| crystal | space group | theory | E_form [eV/atom] |
|---|---|---|---|
| KCd3Cl7·4H2O | P21/m | r²SCAN+rVV10 | -1.3 |
| CaPbBr4 | Fdd2 | optB86b-vdW | -1.5 |
| BaZn8S9 | P-4m2 | r²SCAN | -1.1 |
| LiSbP2Se6 | R-3 | r²SCAN | -0.4 |
| NaAlBr4 | P212121 | r²SCAN+rVV10 | -1.5 |
| AgSb2Se3Br | P21/m | r²SCAN | -0.3 |
| MgIn2Se4 | I-4 | r²SCAN | -0.9 |
| LiAlS4 | P21/c | r²SCAN | -0.9 |
| ZnAl2SiP4 | Pc | r²SCAN+rVV10 | -0.5 |
| CaIn8 | I4/mmm | r²SCAN | -0.2 |
| K2MgH4 | I4/mmm | r²SCAN | -0.4 |
| Y3Ge3Si2 | P-62m | r²SCAN | -0.7 |